With r²SCAN+D3(BJ), we obtain for sulfur at the tellurium position in Sb2Se2Te in R-3m (1/7 substitution) a substitution energy of -0.23 eV.